At the PBEsol on rescaled r2SCAN geometries level, N trapped at a vacancy of Si in TiSi2 [Cmcm] (the lowest of the inequivalent Si sites, N next to 3 Si and 2 Ti) (remark: not checked against measurements) shows an interstitial N–vacancy binding energy without zero-point correction (positive = attractive) of 0.61 eV and a N–vacancy binding energy (relative to interstitial N, positive for attraction, with r2SCAN ZPE correction) of 0.62 eV.
At the HSE06 on r2SCAN geometries level, an O atom (of a hydroxyl; neighbours In at 2.08 Å (which has 5 O), Ga at 2.13 Å (5 O), In at 2.36 Å (6 O); H at 0.965 Å; 0.97 Å from the defect) at interstitial H (charge -1; as a hydroxyl; nearest metals Ga at 2.5 Å, Ga at 2.7 Å, In at 2.7 Å, In at 2.7 Å and Zn at 2.8 Å) in amorphous InGaZnO_x (In/Ga/Zn molar ratio 1/4/1) (remark: such values missed their lab check; a learned potential made the glass; metals trap two of the electrons, and in HSE06 such forms are almost never as stable as charge +1; includes a lasting rearrangement of the glass) shows a ¹⁷O quadrupole coupling constant (C_Q) of -6.45 MHz and a quadrupolar asymmetry parameter η_Q of 0.66.
According to DD-r2SCAN, a carbon-on-oxygen substitution (CO) in m-zirconium oxide (O site, CN = 3 (Zr), d_avg = 2.09 Å, M = 1 μB (q = +1), 0 μB (q = 0), metastable at q = 0) (remark: one charge is never the lowest (negative U); such values missed their lab check) has a lattice relaxation energy in charge state +1, starting from the relaxed structure of charge state 0 of 1.10 eV, a Huang–Rhys factor for lattice relaxation after the charge-state change 0 → +1, evaluated in charge state +1 of 22, an accepting-mode phonon energy ħΩ for charge state +1, along the +1/0 configuration coordinate of 44 meV, a lattice relaxation energy in charge state 0, starting from the relaxed structure of charge state +1 of 1.05 eV, a Huang–Rhys factor for lattice relaxation after the charge-state change +1 → 0, evaluated in charge state 0 of 21 and an accepting-mode phonon energy ħΩ for charge state 0, along the +1/0 configuration coordinate of 44 meV.
At the DFT (r2SCAN) level, trimolybdenum silicide [#223] (Cr3Si-type phase, stretched in the [110] direction under uniaxial stress conditions) shows a [001] lateral strain at a longitudinal tensile strain of 15% of -2.7 % and a [001] lateral strain at a longitudinal tensile strain of 17.5% of -3.2 %.
At the HISS level, the aluminum-platinum pair (AlSi–PtSi) in diamond cubic elemental silicon [#227] (N↑ − N↓ equivalent to 1 μB at q = 0 and 0 μB at q = -1) (remark: the spin is unsure; such values missed their lab check) shows a vertical emission energy for radiative electron capture at charge state 0 of 0.45 eV, a vertical photoionization energy for electron emission from charge state -1 of 0.83 eV, an E_em for hole capture at q = -1 (vertical, if radiative) of 0.59 eV and an optical ionization energy (vertical) for hole detrapping from charge 0 of 0.97 eV.
At the PBEsol ΔSCF on HSE06 geometries level, an O atom (bonded to 2 Si at 1.60 to 1.63 Å with an angle of 158°; 3.5 Å from the defect's centre; 1.0 Å into the Si from the interface) at a Si dangling bond (backed by three Si, a model of the Pb1 centre) with added O (charge 0; spin moment 1 μB; 0.6 Å into the Si from the interface) in a stack of SiO2-covered Si(001) (remark: atoms' shifts narrowly missed their lab check; one small model of the interface; the defect has rebonded away from its first site) shows an initial-state component of the O 1s CLS vs. the same atom in the defect-free cell of 0.02 eV and a final-state relaxation contribution to the O 1s BE shift vs. the same atom with no defect of -0.05 eV.
At the hybrid DFT (HSE06) level, Se at the site of a nitrogen dangling bond with three Ga neighbours, near the interface of SiO2 grown on the polar faces of Al0.25Ga0.75N (1.1 Å deep in Al0.25Ga0.75N, interface 2, N-face (000-1) Al0.25Ga0.75N/SiO2) (remark: one site in one model; not checked against measurements) shows a passivation reaction energy (negative if exothermic) exchanging atoms with trigonal Se and N2 molecules (Fermi level at mid-gap of Al0.25Ga0.75N) of 0.08 eV.
At the r2SCAN+rVV10 level, gadolinium-doped Hf0.5Zr0.5O2, antipolar orthorhombic phase (Pbca), 12.5% of cation sites doped, 3.12% of oxygen sites vacant as compensation (lattice-matched to the polar phase's (111) plane under +2% biaxial strain, own minimum-energy orientation, cation disorder from a single Hf14Zr14Gd4O62 SQS) shows a mean Bader net atomic charge on gadolinium of 2.21 e, a mean Bader net atomic charge on hafnium of 2.73 e, a mean Bader net atomic charge on zirconium of 2.68 e and a mean Bader net atomic charge on oxygen of -1.36 e.